DFT results

ordered CoGe0.25Si0.75 [P2_1] was studied in SevenNet-l3i5 (machine-learned potential), where its average volume per atom equals 12.0 Å³/atom.
Pb2HgI6 [P3m1] was studied in PBE+D3(BJ), where its mass density equals 6.416 g/cc, its average distance from each atom to its closest neighbor equals 3.172 Å, its a-axis length equals 4.445 Å, its lattice constant c equals 20.82 Å and its average distance from the Hg site to its 6 nearest neighbors equals 3.068 Å.
auricupride (Cu3Au) was studied in PBEsol+SOC, where its electronic DOS in a window of about ±0.2 eV centered on the Fermi energy equals 0.295 states/eV per atom and its ⟨vF⟩ equals 7.766 10⁵ m/s.
Within PBE+D4, Au2BiSbTe4 [Cc] (remark: doubtful: it includes the strain energy of another functional's geometry) is found to have a formation energy of -0.09 eV atom⁻¹.
Within GGA-PBE, Na2SnBr3I3 [Fmm2] (remark: without LO-TO splitting) is found to have a highest phonon wavenumber at q = 0 (without LO–TO splitting) of 205 cm⁻¹.
NaGaSeTe [P-6m2] was studied in PBE+D3(BJ), where its formation energy equals -0.16 eV atom⁻¹.
Within revPBE, FeNiBAs [Pm] (P = 6 GPa) is found to have a theoretical energy band gap of 0.00 eV.
Within TPSS, Mo2O3S3 [C2/m] (P = 7.5 GPa) is found to have an electronic DOS in a window of about ±0.2 eV centered on the Fermi energy of 0.311 states/eV per atom.